{"formula": "AgSn", "sg": "P4mm", "xc": "PET-MAD-S 1.6 (machine-learned potential)", "mean atomic volume [Å³ per atom]": 21.8}